DFT results

PBEsol on r2SCAN geometries gives vacancy-mediated platinum diffusion in cubic NiAl in Pm-3m (substitutional on the Al site, paired with V_Al) (remark: not checked against measurements) a vacancy–solute binding energy, positive for attraction of 0.34 eV.

PBEsol on r2SCAN geometries predicts that vacancy-mediated indium diffusion in tetragonal TiAl3 in I4/mmm (substitutional on the Al site, paired with V_Al) (remark: not checked against measurements) has a vacancy–solute binding energy, positive for attraction of 0.17 eV.

PBEsol on r2SCAN geometries predicts that Ru migration by the vacancy mechanism in Mo2C in Pbcn (on Mo's site, paired with a vacancy of Mo, axes a < c < b) (remark: not checked against measurements) has a vacancy–solute binding energy, positive for attraction of 0.37 eV.

RPBE on r2SCAN geometries predicts that Ru migration by the vacancy mechanism in ZrB2 in P6/mmm (on Zr's site, paired with a vacancy of Zr) (remark: not checked against measurements; may not be converged with the cell's size) has a vacancy–solute binding energy, positive for attraction of 0.65 eV.

PBEsol on r2SCAN geometries predicts that Mo migration by the vacancy mechanism in CuAl2 in I4/mcm (on Al's site, paired with a vacancy of Al) (remark: not checked against measurements) has a vacancy–solute binding energy, positive for attraction of 0.44 eV.

r2SCAN predicts that vacancy-mediated copper diffusion in hexagonal TaN in P-6m2 (substitutional on the Ta site, paired with V_Ta) (remark: not checked against measurements) has a vacancy–solute binding energy, positive for attraction of 0.72 eV.

r2SCAN predicts that vacancy-mediated ruthenium diffusion in cubic TiN in Fm-3m (substitutional on the N site, paired with V_N) (remark: not checked against measurements) has a vacancy–solute binding energy, positive for attraction of 0.09 eV.

RPBE on r2SCAN geometries gives vacancy-mediated germanium diffusion in tetragonal MoSi2 in I4/mmm (substitutional on the Si site, paired with V_Si) (remark: not checked against measurements; may not be converged with the cell's size) a vacancy–solute binding energy, positive for attraction of 0.20 eV.

RPBE on r2SCAN geometries gives Ni migration by the vacancy mechanism in TaC in Fm-3m (on C's site, paired with a vacancy of C) (remark: not checked against measurements) a vacancy–solute binding energy, positive for attraction of 0.10 eV.

PBEsol on r2SCAN geometries predicts that Ru migration by the vacancy mechanism in WSi2 in I4/mmm (on W's site, paired with a vacancy of W) (remark: not checked against measurements; may not be converged with the cell's size) has a vacancy–solute binding energy, positive for attraction of 0.23 eV.

optB86b-vdW on r2SCAN geometries gives vacancy-mediated silicon diffusion in trigonal Ta2N in P-31m (substitutional on the Ta site, paired with V_Ta) (remark: not checked against measurements) a vacancy–solute binding energy, positive for attraction of 1.09 eV.

RPBE on r2SCAN geometries gives vacancy-mediated gold diffusion in cubic Al3Sc in Pm-3m (substitutional on the Al site, paired with V_Al) (remark: not checked against measurements) a vacancy–solute binding energy, positive for attraction of -0.06 eV.